First-principles data

Calculations on Cu5ScS4 (space group Immm) with HSE yield a calculated least direct gap of 1.50 eV and a calculated band gap with spin-orbit coupling of 1.50 eV.

With r²SCAN, we obtain for Nd1 Pd1 Zn1 (space group #189) a plasma frequency of 3.61 eV, a rms Fermi velocity of 3.98 ×10⁵ m/s, a resistivity times mean free path of 16.5 ×10⁻¹⁶ Ω m², a lowest plasma frequency of 3.06 eV, a highest plasma frequency of 4.51 eV and a resistivity times mean free path along best axis of 10.7 ×10⁻¹⁶ Ω m².

Calculations on Cu2 Pt1 Sc6 (space group #71) with r²SCAN yield a net spin moment (with spin-orbit coupling) of 0.46 μB per formula unit.

Calculations on CaFe2O4 (space group I41/amd) with HSE yield a sizes of the largest moments within atomic spheres (Fe) of 4.07 μB. Experiment gives CaFe2O4 (Pnma) an ordered moment of 4 μB (for Fe, 4.2 K).

Calculations on Fr2 Hg3 I8 (space group #8) with r2SCAN+rVV10 yield a nearest neighbours (Hg–I) of 2.72 Å and a nearest neighbours (Fr–I) of 3.93 Å.

Calculations on Nb1 Ru3 Ti2 (space group #123) with r²SCAN yield a mean Bader basin volume (Ti) of 9.1 Å³, a mean Bader basin volume (Nb) of 13.3 Å³ and a mean Bader basin volume (Ru) of 19.2 Å³.

Calculations on Bi1 F5 Mg1 (space group #15) with r²SCAN yield a hole mass (at 12° from c) of 2.5 m_e, a hole mass (along b) of 3.7 m_e and a hole mass (at 12° from the normal to the bc plane) of 20 m_e.

Calculations on C1 Cu2 Zr4 (space group #227) with r²SCAN yield a reflectance (450 nm) of 45 %, a reflectance (550 nm) of 43 %, a reflectance (633 nm) of 54 % and a reflectance (650 nm) of 53 %.

With r²SCAN, we obtain for As1 La1 Mn2 N2 (space group #11) a nearest neighbours (Mn–N) of 1.81 Å, a nearest neighbours (Mn–As) of 2.39 Å and a nearest neighbours (La–N) of 2.42 Å.

With r2SCAN+rVV10, we obtain for Cs2Au2GeS4 (space group Fddd) a quadrupole coupling size (Ge) of 5.99 MHz, a highest NQR line (Ge) of 0.995 MHz, a field gradient Vzz (S) of -14.1 ×10²¹ V/m², a field gradient's asymmetry (S) of 0.80, a quadrupole coupling size (S) of 23.7 MHz and a highest NQR line (S) of 13.0 MHz.

With HSE, we obtain for CeNiSn (space group P63/mmc) a calculated band gap of 0.00 eV.

Calculations on Ba1 Co1 Ga2 (space group #63) with r²SCAN yield an electrons per atom (filled shells, Ga 4p) of 2.6 and a band centre from the Fermi level (filled shells, Ga 4p) of -2.69 eV.

Calculations on Ac1 Li1 N4 Np2 (space group #63) with r²SCAN yield a mean Bader charge (Li) of 0.84 e, a mean Bader charge (Ac) of 1.97 e, a mean Bader charge (Np) of 2.06 e and a mean Bader charge (N) of -1.73 e.

With r2SCAN+rVV10, we obtain for Sn3SbSe6 (space group P21/m) an electrons per atom (filled shells, Se 4p) of 4.4 and a band centre from the Fermi level (filled shells, Se 4p) of -3.14 eV.

With r2SCAN+rVV10, we obtain for Bi1 Cd1 Cl6 K1 (space group #163) a formation energy of -1.54 eV per atom.

Calculations on Al1 Fe6 Ti1 (space group #123) with r²SCAN (remark: elastically unstable) yield a density of 6.88 g/cm³.

With r²SCAN, we obtain for zinc nitride fluoride (space group #122) a nearest neighbours (Zn–N) of 1.90 Å and a nearest neighbours (Zn–F) of 2.23 Å.

With r2SCAN+rVV10, we obtain for alpha-vanadia (space group #59) a formation energy of -2.49 eV per atom. Experimentally, it has a formation enthalpy of -1556 kJ/mol (298 K).

With r²SCAN, we obtain for Ga2 Si4 Sr3 (space group #12) a shear modulus of 36.9 GPa, a Young's modulus of 90.0 GPa, a Poisson ratio of 0.22, a density of 4.03 g/cm³, a hydrostatic bulk modulus of 51.8 GPa and a universal anisotropy index of 0.60.

With r2SCAN+rVV10, we obtain for Ba6 S3 Se2 Te1 (space group #12) an electron density of states mass of 1.0 m_e, an effective density of conduction states at 300 K of 2.6e+19 per cm³, a distance to the next conduction band of 0.49 eV, a hole mass of 0.77 m_e, a hole density of states mass of 1.1 m_e and an effective density of valence states at 300 K of 3.1e+19 per cm³.

Calculations on Ga1 Hf1 N2 Ta2 (space group #194) with HSE yield a calculated band gap of 0.00 eV.

With r²SCAN, we obtain for Mo1 O6 Rh2 (space group #136) an elastic constant (C11) of 275 GPa, an elastic constant (C12) of 259 GPa, an elastic constant (C13) of 204 GPa, an elastic constant (C33) of 388 GPa, an elastic constant (C44) of 101 GPa and an elastic constant (C66) of 229 GPa.

With r²SCAN, we obtain for K1 Pa2 S3 (space group #194) a calculated band gap of 0.00 eV.

Calculations on Fe1 Ga1 Mn1 Nb1 (space group #216) with r²SCAN yield an electrons per atom (filled shells, Ga 4s) of 1.2, a band centre from the Fermi level (filled shells, Ga 4s) of -7.63 eV, an electrons per atom (filled shells, Ga 4p) of 2.8 and a band centre from the Fermi level (filled shells, Ga 4p) of -3.34 eV.

With r²SCAN, we obtain for Sc5HfAu6 (space group Immm) a states at the Fermi level per eV per atom of its element (Sc 3d) of 0.83, a states at the Fermi level per eV per atom of its element (Hf 5d) of 0.95 and a states at the Fermi level per eV per atom of its element (Au 5d) of 0.085.

Calculations on Ag6 In1 Zn1 (space group #123) with r²SCAN yield an interband ε2 (0.5 eV) of 83, an interband ε2 (0.75 eV) of 30, an interband ε2 (1 eV) of 12, an interband ε2 (1.25 eV) of 6.7, an interband ε2 (1.5 eV) of 7.6 and an interband ε2 (2 eV) of 7.6.

With r2SCAN+rVV10, we obtain for Ba2 Sb1 Se5 Zn1 (space group #36) an electrons per atom (filled shells, Ba 5p) of 6.0, a band centre from the Fermi level (filled shells, Ba 5p) of -12.39 eV, an electrons per atom (filled shells, Zn 3d) of 10, a band centre from the Fermi level (filled shells, Zn 3d) of -6.36 eV, an electrons per atom (filled shells, Sb 5s) of 1.8 and a band centre from the Fermi level (filled shells, Sb 5s) of -9.04 eV.

Calculations on Ce5Sm3N8 (space group R-3m) with HSE (remark: 4f levels left out) yield a calculated band gap of 0.00 eV.

With r²SCAN, we obtain for PtSc4Se2S (space group P2/m) a states at Fermi level with spin-orbit coupling of 0.58 per eV per atom.

Calculations on K4RaU3O12 (space group R-3m) with r²SCAN yield a formation energy of -3.01 eV per atom.

With r²SCAN, we obtain for Ni4 Pd8 Y1 (space group #139) a site moments (Y) of -0.05 μB and a site moments (Ni) of 0.98 μB.

With r2SCAN + spin-orbit coupling, we obtain for B2 Ca1 S6 Sn1 (space group #148) a valence spin splitting of 0.00 meV, a valence spin splitting coefficient α of 0.00 eV Å, a conduction spin splitting of 0.00 meV and a conduction spin splitting coefficient α of 0.00 eV Å.